amorphous InGaZnO4 (cooled at 3 K/ps), O atom (bonded to 2 In and 2 Zn at 1.97 to 2.30 Å), defect-free, quenched sample 3 by HSE06 on r²SCAN geometries (remark: such values missed their lab check; a learned potential made the glass) -> NQCC C_Q for ¹⁷O 2.43 MHz